crystal; system; method; remark; result
dimerized Si(100)-(2×1) with one terminal Si-Cl bond per dimer atom; "etch step (*Si)2CCl2 + HCl(g) → (*Si)CHCl2 + *SiCl (HCl breaking the C-Si back bond; once the site has reacted with 1 Cl2; C in place of the reacting Si atom), supercell cross-section 1.18 nm²"; HSE06-D3(BJ)//r²SCAN+rVV10 with a ωB97M-V cluster correction; "not checked against measurements; includes the strain of a crowded layer"; "initial-state adsorption energy Ead (negative for binding) -0.15 eV; reaction energy from separated reactants to product -0.68 eV"
α-cristobalite SiO2(101) surface with 4.9 single silanols/nm²; "etch step (*NH)2(*O)SiF + HF(g) → (*NH)2SiF2 + *OH (HF breaking the Si-O back bond; NH in place of two of the site's O neighbours), supercell cross-section 1.63 nm²"; r²SCAN+rVV10; not checked against measurements; "initial-state adsorption energy Ead (negative for binding) -0.69 eV; reaction energy from separated reactants to product -0.17 eV; energy of reaction from isolated reactants to product at the most favorable site sampled -0.24 eV"